DFT results

Crystal	Space group	System	Functional	Calculated band gap [eV]	experimental value
Sc2Ti2Ir3	C2/m	-	GGA-PBEsol	0.00	-
orthorhombic Cu2BaS2	-	(001) slab, t_film = 15.3 Å	r²SCAN	1.04	bulk Cu2BaS2 (α, Pnma): band gap 2.3 eV
Sr3Mg2Au3Sn intermetallic	Amm2	(010) slab, t_film = 13.5 Å	r2SCAN+SOC	0.00	-
TiKPSe5	C2/m	(110) slab, t_film = 13.5 Å	DFT-LDA	0.89	-
La5Tl3	I4/mcm	-	MS1	0.00	-
Pb2TeO5	C2/m	-	sX-LDA	2.48	-
Cu2Sn3 intermetallic	R-3c	-	HISS	0.00	-
scandium selenide Sc3Se	Cmcm	(001) slab, t_film = 12.7 Å	HSE	0.00	-
AlYCO	R-3m	(11-20) slab, t_film = 6.9 Å	r2SCAN+D3(BJ)-ATM	1.68	-
Mo2Rh2Pt5	C2/m	(100) surface, 8.2 Å film	HSE12s	0.00	-
Zr2AlSi2	-	(100) film, about 8 Å thick (on the ordered crystal's own axes), with In for the outermost Al	N12-SX	0.00	-
Hf5Fe4Ga intermetallic	P4/mmm	-	HSE	0.00	-
cesium lead thallium bromide CsPbTlBr6	P312	(11-20) slab, t_film = 15.1 Å	HSEsol+SOC	2.26	-
sodium rhodium fluoride NaRhF6	Fm-3m	(001) slab, t_film = 8.3 Å	GGA-PBEsol	0.00	-
Ni2Sn3 intermetallic	P63/mmc	-	TASK	0.00	-
lithium indium fluoride LiInF3	P-1	(010) slab, t_film = 9.5 Å	HISS+SOC	0.00	-